Simulation summary

Formula	Space group	Case	Theory	Remark	Result
L11 PtPd	-	P = 3 GPa	r2SCAN meta-GGA	-	density of states within about 0.2 eV of the Fermi level 1.690 states/eV per atom; mean Fermi velocity 3.688 10⁵ m/s
FeNiP2Br2	Pm	at 6 GPa	r2SCAN meta-GGA	-	density of states within about 0.2 eV of the Fermi level 0.504 states/eV per atom
PdPtGeSi	#6	constrained to the PdNiGeSi lattice	r2SCAN meta-GGA	-	density of states within about 0.2 eV of the Fermi level 0.242 states/eV per atom
aluminium antimonide	#63	-1.5% uniaxial strain parallel to [010]	r2SCAN+D3(BJ)+SOC	-	density of states within about 0.2 eV of the Fermi level 0.370 states/eV per atom; energy relative to the unstrained cell 0.408 meV/atom; uniaxial stress, positive in tension -0.350 GPa
RbAl3C5	#38	-	DFT (PBE)	-	density of states within about 0.2 eV of the Fermi level 0.301 states/eV per atom
SiPb	#186	-	DFT (PBE)	doubtful	density of states within about 0.2 eV of the Fermi level 0.075 states/eV per atom
cubic perovskite calcium ruthenium trioxide	-	constrained to the SrRuO3 lattice	r2SCAN meta-GGA	-	density of states within about 0.2 eV of the Fermi level 0.234 states/eV per atom; spin polarisation near the Fermi level -66.83 %; largest spin moment on one atom 1.186 μB
InPN2	#156	-	DFT (PBEsol)	-	density of states within about 0.2 eV of the Fermi level 0.231 states/eV per atom; mean Fermi velocity 5.052 10⁵ m/s
Nb3V3As2	#155	-	DFT (PBE)	doubtful	density of states within about 0.2 eV of the Fermi level 0.565 states/eV per atom
LuFe2O4	R-3m	no spin	DFT (PBE)	-	density of states within about 0.2 eV of the Fermi level 1.002 states/eV per atom
W3Mo3B2P2	#38	-1% biaxial strain parallel to (001)	DFT (PBEsol)	-	density of states within about 0.2 eV of the Fermi level 0.544 states/eV per atom; energy relative to the unstrained cell 3.496 meV/atom; mean in-plane stress, positive in tension -4.492 GPa
PtSiCSn	#156	-	rev-vdW-DF2	-	density of states within about 0.2 eV of the Fermi level 0.289 states/eV per atom
WAl3N2	Imm2	-	LAK	-	density of states within about 0.2 eV of the Fermi level 0.378 states/eV per atom
GaAlNAs	#187	constrained to the GaAlNP lattice	DFT (PBE)	doubtful	density of states within about 0.2 eV of the Fermi level 0.085 states/eV per atom
SrCaW2S6	#123	-	DFT (PBE)	doubtful	density of states within about 0.2 eV of the Fermi level 0.311 states/eV per atom
Pd2Au3Cd2Si3	#10	-	DFT (PBE)	doubtful	density of states within about 0.2 eV of the Fermi level 0.352 states/eV per atom